DFT (LDA) gives Pt2SSe5Zr in P3m1 a density of states within about 0.2 eV of the Fermi energy of 0.127 states/eV per atom.

WC gives niobium gallium carbide in R-3m an enthalpy of formation of -0.54 eV atom⁻¹.

BEEF-vdW predicts that Sb3ScSe2Te4 in R3m has a V/N of 32.0 Å³ per atom.

r2SCAN+D3(BJ) predicts that Ga2STe in R3m (at 4 GPa) has a V/N of 23.5 Å³ per atom.

DFT (r2SCAN) gives CaN2Sn in I-42d (remark: without LO-TO splitting) an ω_max(Γ) of 667 cm⁻¹.

DFT (PBEsol) gives Li3Sb in Fm-3m (+1% biaxial strain in the (001) plane) a strain energy of 0.447 meV atom⁻¹ and an average in-plane stress (σxx + σyy)/2 (tensile > 0) of 0.455 GPa.

DFT (PBEsol) gives Sr2Na2NiO2Se2 in I4/mmm a density of states within about 0.2 eV of the Fermi energy of 0.391 states/eV per atom, a spin polarization around the Fermi energy of -66.29 %, a polycrystalline shear modulus in the Voigt-Reuss-Hill approximation of 33.68 GPa, a Hill Young's modulus EH of 85.73 GPa, a single-crystal elastic constant C11 of 108.5 GPa and a single-crystal elastic constant C12 of 61.93 GPa.

DFT (PBEsol) gives Ag2HgO4 in I41/a a minimum optical phonon frequency ω_min at the Γ point (imaginary modes negative) of 66.27 cm⁻¹.